Computed values

| formula | space group | case | functional | remark | result |
|---|---|---|---|---|---|
| NO₂ adsorbed on the α-cristobalite SiO₂ (101) surface (4.9 single silanols nm⁻²) | - | molecular adsorbate, areal density 0.61 nm⁻² | RPBE-D3//r2SCAN+rVV10 | the same calculation in r2SCAN+rVV10 missed its lab check | adsorption energy (negative if bound) -0.18 eV |
| SiH3(NMe2) adsorbed on bare MgO(100) | - | molecular adsorbate, areal density 0.71 nm⁻² | RPBE-D3//r2SCAN+rVV10 | not checked against measurements | adsorption energy (negative if bound) -1.14 eV |
| trifluoroacetylacetone (enol) adsorbed on bare Rh(111) | - | molecular adsorbate, areal density 1.01 nm⁻² | rev-vdW-DF2 | - | shortest bond from adsorbate C to surface Rh 2.15 Å |
| hydrogen-passivated silicon (001) 2×1 surface with one As neighbour in the top layer, at the nearest equivalent site not bonded to the reaction site | - | reaction H* + H* → H2(g) (recombinative desorption) at neighbouring atoms of two dimers in one row (Si-H and Si-H), H-free As, 2.36 nm² cell | r2SCAN+rVV10 | not checked against measurements | reaction energy (to the separated products) 2.31 eV; reaction energy (to the adsorbed products, before desorption) 2.26 eV; desorption energy of the gaseous product 0.04 eV |
| cubic RuSi | Pm3̄m | H substituting for Ru in an off-center position | r²SCAN | not checked against measurements | formation energy relative to that of H's most stable site (extreme Ru-rich limit, where a native defect costs no energy) 0.82 eV; formation energy relative to that of H's most stable site (extreme Si-rich limit, where a native defect costs no energy) 0.00 eV; formation energy relative to that of H's most stable site (chemical potentials midway between their two extremes) 0.09 eV |
| single gas-phase pair of neutral In and Sn atoms | - | lowest of the calculated electronic states | scalar-relativistic r2SCAN | - | highest occupied orbital energy (2.4 Å apart) -4.60 eV |
| the gas-phase dissociative electron attachment e⁻ + CF3C≡CF → CF3CC⁻ + F | - | parent molecule: tetrafluoropropyne | ωB97M-V//ωB97X-D3(BJ) | not checked against measurements | thermochemical threshold energy at 0 K 1.64 eV |
| zinc-blende InP | F-43m | vacancy of In, in its lowest form at each charge | r²SCAN | - | transition level above valence band (-2/-3) 0.70 eV; pressure coefficient of the transition level's height above the valence band (-2/-3) -16 meV/GPa; pressure coefficient of the transition level's depth below the conduction band (-2/-3) 102 meV/GPa |
| C₂H₆/Ru(0001) adsorption system | - | - | r2SCAN+rVV10//rev-vdW-DF2 | the same calculation in rev-vdW-DF2 missed its lab check | adsorption energy (negative if bound) -0.38 eV; formation energy (against CH4(g) and H2(g)) 0.43 eV |
| aqueous conversion of [Sn(NH3)(H2O)5]²⁺ (pentagonal pyramidal, singlet) to [Sn(NH3)(H2O)4]²⁺ (square pyramidal, singlet) | - | balanced with H2O(l) | ωB97M-V/SMD//B3LYP-D4 with 12 explicit outer waters and a learned potential's vibrations | not checked against measurements; unsure by about 10 kJ/mol | standard Gibbs energy change at 25 °C 9.0 kJ/mol |
| amorphous InGaZnO4 (cooled at 3 K/ps) | - | O atom (bonded to 1 In, 2 Ga and 1 Zn; 2.78 Å from the defect) at an O vacancy holding one H (charge -1; as H on metal; the missing O was bonded to 2 Ga and 1 Zn; nearest metals Ga at 1.6 Å, Zn at 1.7 Å, Ga at 2.1 Å, Ga at 3.1 Å and Zn at 3.5 Å) | r²SCAN | not checked against measurements; a learned potential made the glass; it may ionize in a larger cell; metals trap two of the electrons, and in HSE06 such forms are almost never as stable as charge +1; without the cell's charged background, about 0.2 eV higher per unit of positive charge; with the core hole its sign may differ | initial-state O 1s binding-energy shift (relative to its element's mean in the defect-free film) -0.08 eV; initial-state O 1s binding-energy shift (relative to the same atom without the defect) -0.07 eV |
| a free-standing (100) film of 6 cation layers cut from polar orthorhombic (Pca21) Hf0.5Zr0.5O2 | - | polar axis c, Hf and Zr in alternate planes, with 2 H2O taken up on each face per 26 Å² cell | r2SCAN on r2SCAN+rVV10 geometries | not checked against measurements; sensitive to the arrangement of H | vacuum level at the polarization's positive face minus that at its negative face 0.08 eV |
| surface-hydroxylated α-Al₂O₃(0001) with bridge-bonded OH at an areal density of 15.3 nm⁻² | - | band of the bend of OH bonded to two Al (mixed with the bend of OH bonded to two Al and Hf; the 2nd highest in wavenumber of 4 such; 2 modes per cell) at the reacting site after the step O-H* + O-HfCl3* → (O)2HfCl2* + HCl (earlier: HfCl4 binds at O-H and loses Cl as HCl), cell area 1.4 nm² | r2SCAN+rVV10 | the product may have lower forms | share of the named motion in the band 74 % |
| monolayer GaSe-type AlS on a polar monolayer of CuInP2S6 | - | √3×√3 on 1×1 cells, rotated by 30°, the polar layer strained to fit, the polar layer's dipole towards GaSe-type AlS, which lies on its side with the Cu | r2SCAN+rVV10 | not checked against measurements | interlayer binding energy 16.49 meV/Å²; interlayer spacing between the facing atomic planes 3.220 Å; electrostatic potential step (vacuum above minus below) 0.581 V; electron transfer from the polar layer to GaSe-type AlS -1.16 ×10¹² cm⁻² |
| antipolar o-Hf₀.₅Zr₀.₅O₂ (Pbca) with 6.25% Ga cation substitution compensated by 1.56% vacancies on the O sublattice | - | +2% biaxial strain relative to the polar phase's (001) plane, lowest-energy orientation for this phase, one Hf₁₅Zr₁₅Ga₂O₆₃ SQS cell | LDA | not checked against measurements | shortest edge of the pseudocubic cell 4.880 Å; middle edge of the pseudocubic cell 5.085 Å; longest edge of the pseudocubic cell 5.289 Å |
| the gas-phase ion-pair formation e⁻ + Zr(vinyl)(OMe)3 → Zr(OMe)3⁺ + C2H3⁻ + e⁻ | - | - | PBE0-D3(BJ)//ωB97X-D3(BJ) | not checked against measurements | thermochemical threshold energy at 0 K 8.67 eV |